formula, space group, method, birefringence, refractive index, experimental value
Mg3P2, P-3m1, "r2SCAN, of the electrons alone, at long wavelengths", 0.132, 2.798, -
beta-TeO2, Pbca, "HSE06, of the electrons alone, at long wavelengths", 0.292, 1.992, "size of the birefringence = 0.35 (tellurite, single crystal, at 671 nm), refractive index = 2.18 (tellurite, orthorhombic, at 671 nm)"
NaGe₃P₃, Pmc2₁, "r2SCAN, of the electrons alone, at long wavelengths", 0.557, 2.936, -
orthorhombic PbBr₂, -, "r2SCAN, of the electrons alone, at long wavelengths", 0.104, 2.358, refractive index = 2.53 (white light)
RbI2O5F, Pc, "r2SCAN, of the electrons alone, at long wavelengths", 0.223, 1.765, -
MgSnF₆, R3̄, "r2SCAN, of the electrons alone, at long wavelengths", 0.004, 1.442, -
PbC4O4, C2/m, "r2SCAN, of the electrons alone", 0.796, 1.992, -
K₂MoO₃S, C2/m, "r2SCAN, of the electrons alone, at long wavelengths", 0.159, 1.741, -
NaZnP, P63/mmc, "r2SCAN, of the electrons alone, at long wavelengths", 0.601, 2.818, -
NaBeP, C2/m, "HSE06, of the electrons alone, at long wavelengths", 0.554, 2.423, -
Mg2Ru(CN)6, P-31m, "r2SCAN, of the electrons alone, at long wavelengths", 0.174, 1.808, -
Al₂TaO₄(PO₄), P222₁, "r2SCAN, of the electrons alone, at long wavelengths", 0.014, 1.529, -
ZnWO4, P2/c, "r2SCAN, of the electrons alone", 0.156, 2.223, "refractive index = 2.19 (single crystal, at 633 nm)"
HgNbVO₆, Cm, "r2SCAN, of the electrons alone", 0.103, 2.308, -
CsSnIBr2, Pmc21, "r2SCAN, of the electrons alone", 0.746, 2.500, -
TlErP₂Se₆, P2₁, "r2SCAN, of the electrons alone, at long wavelengths", 0.051, 2.749, -
TaWO₅(ClO₂), P1̄, "r2SCAN, of the electrons alone, at long wavelengths", 0.168, 2.169, -
SrBiO₂Cl, P4/mmm, "r2SCAN, of the electrons alone", 0.242, 2.087, -
Ba(BF₄)₂, C2/m, "r2SCAN, of the electrons alone, at long wavelengths", 0.016, 1.427, -
Zr₅Ti₉S₂₈, P2/m, "r2SCAN, of the electrons alone, at long wavelengths", 1.342, 3.481, -
LiBePdBr5, Pm, "r2SCAN, of the electrons alone, at long wavelengths", 0.511, 1.948, -
Bi₂S₃, P3̄m1, "r2SCAN, of the electrons alone, at long wavelengths", 0.927, 3.310, -
Nb₂O₄(TeO₃), P2₁2₁2₁, "r2SCAN, of the electrons alone, at long wavelengths", 0.047, 2.277, -
TiNF, Imma, "HSE06, of the electrons alone, at long wavelengths", 1.179, 2.218, -